DFT results

Task: estimate the MEAM (force field) result for an AlTi(112̄0) slab in #187 (10.0-Å-thick slab).
Answer: surface formation energy 1.79 J/m²

Q: What does PET-OMat-S (machine-learned potential) give for a CrSi2-type Ge₂Ta(0001) slab (4.5-Å-thick slab)?
A: The surface formation energy is 1.47 J/m².

Task: estimate the PBE result for a CuSc(010) slab in #63 (14.8-Å-thick slab) (remark: doubtful: it includes the strain energy of another functional's geometry).
Answer: surface formation energy 1.18 J/m²

Q: What does TPSS give for the (11-20) surface of AlBN2 in P3m1 (8.6 Å film) (remark: doubtful: it includes the strain energy of another functional's geometry)?
A: The surface formation energy is 0.96 J/m².

Q: What does optB88-vdW give for the (110) surface of zinc-blende InSb in F-43m (13.8 Å film) (remark: doubtful: it includes the strain energy of another functional's geometry)?
A: The surface formation energy is 0.49 J/m².

In the lab, O2Zr (amorphous) shows a mean surface energy of 0.7 J/m² (surface enthalpy, derived from experimental data).
Q: What does rigid-ion Morse (force field) give for an anatase-type O₂Zr(001) slab (8.1-Å-thick slab)?
A: The surface formation energy is 1.69 J/m².

Q: What does LDA give for a CN₂Ti₂V(101̄0) slab in #164 (10.4-Å-thick slab) (remark: doubtful: it includes the strain energy of another functional's geometry)?
A: The surface formation energy is 3.11 J/m².

Q: What does r²SCAN give for the (110) surface of YScN2 in P4/mmm (7.0 Å film) (remark: doubtful: it includes the strain energy of another functional's geometry)?
A: The surface formation energy is 1.08 J/m².

Q: What does PBEsol give for the (100) surface of Bi2Se3 in Pnma (11.7 Å film)?
A: The surface formation energy is 0.15 J/m².

Task: estimate the PBE result for a chalcopyrite InLiTe₂(110) slab (9.2-Å-thick slab).
Answer: surface formation energy 0.28 J/m²

Task: estimate the MACE-MPA-0 (machine-learned potential) result for an Al₂GaInP₄(010) slab in #8 (3.9-Å-thick slab).
Answer: surface formation energy 0.63 J/m²

Task: estimate the PBE result for a C₂GaNb(101̄0) slab in #186 (8.9-Å-thick slab).
Answer: surface formation energy 1.72 J/m²

Q: What does MACE-MPA-0 (machine-learned potential) give for an As₂GaLiNa₂(110) slab in #64 (9.2-Å-thick slab)?
A: The surface formation energy is 0.51 J/m².

Q: What does PET-OMat-S (machine-learned potential) give for a PtSi₂Ti(010) slab in #26 (19.9-Å-thick slab)?
A: The surface formation energy is 1.53 J/m².

Task: estimate the PBE result for a Cu₃Ni(110) slab in #47 (4.2-Å-thick slab).
Answer: surface formation energy 1.46 J/m²

Task: estimate the PBE result for an AlAsInP(010) slab in #6 (18.4-Å-thick slab) (remark: doubtful: it includes the strain energy of another functional's geometry).
Answer: surface formation energy 0.62 J/m²

Q: What does CHGNet 0.3.0 (machine-learned potential) give for a beta-BMo(001) slab in #63 (6.1-Å-thick slab)?
A: The surface formation energy is 2.15 J/m².

Q: What does PBE give for a GeHfO₄(010) slab in #11 (7.8-Å-thick slab) (remark: doubtful: it includes the strain energy of another functional's geometry)?
A: The surface formation energy is 0.50 J/m².

Q: What does MEAM (force field) give for a FeMnNi₂(110) slab in #47 (8.3-Å-thick slab)?
A: The surface formation energy is 1.75 J/m².

Q: What does PBEsol give for a CuS₂Zn(112̄0) slab in #156 (3.7-Å-thick slab)?
A: The surface formation energy is 0.49 J/m².

Task: estimate the PBE result for a B20 NiSi(001) slab in #198 (9.0-Å-thick slab).
Answer: surface formation energy 0.84 J/m²

Task: estimate the PET-MAD-S 1.6 (machine-learned potential) result for a NTi₂(112̄0) slab in #166 (7.5-Å-thick slab).
Answer: surface formation energy 3.04 J/m²

Q: What does PET-OMat-S (machine-learned potential) give for a CoGe₂NiSi₂(112̄0) slab in #166 (7.7-Å-thick slab)?
A: The surface formation energy is 1.16 J/m².

Task: estimate the PBE result for an InN₂Sc(112̄0) slab in #156 (5.3-Å-thick slab) (remark: doubtful: it includes the strain energy of another functional's geometry).
Answer: surface formation energy 1.46 J/m²

Task: estimate the PBE+D3(BJ) result for the (001) surface of GeSiO4 in P21 (7.0 Å film) (remark: doubtful: it includes the strain energy of another functional's geometry).
Answer: surface formation energy 1.58 J/m²

Q: What does r2SCAN+rVV10 give for an AsLiRh₂(110) slab in #225 (10.3-Å-thick slab) (remark: doubtful: it includes the strain energy of another functional's geometry)?
A: The surface formation energy is 1.28 J/m².

Task: estimate the PBEsol result for an AlGaSb₂(112̄0) slab in #160 (6.5-Å-thick slab).
Answer: surface formation energy 0.62 J/m²

As measured, the (110) surface of GaP (F-43m) has a surface energy of 1.5 J/m² (single crystal, (110) face, indentation bend fracture).
Task: estimate the PET-OMat-S+D3(BJ) (machine-learned potential) result for a cubic GaP(110) slab (9.7-Å-thick slab).
Answer: surface formation energy 1.03 J/m²

Measurements on O2Ti (rutile, P42/mnm) find a mean surface energy of 2.2 J/m² (calorimetry).
Q: What does MACE-MPA-0 (machine-learned potential) give for a bronze-phase O₂Ti(001) slab (12.5-Å-thick slab)?
A: The surface formation energy is 0.35 J/m².

Q: What does r²SCAN give for the (010) surface of NaCdSb in Pnma (7.1 Å film)?
A: The surface formation energy is 0.44 J/m².

Q: What does PBE give for an Ir₂Pd(100) slab in #139 (5.5-Å-thick slab)?
A: The surface formation energy is 2.50 J/m².

Q: What does PBEsol give for the (11-20) surface of In2Ga3As4Sb in R3m (4.2 Å film)?
A: The surface formation energy is 0.46 J/m².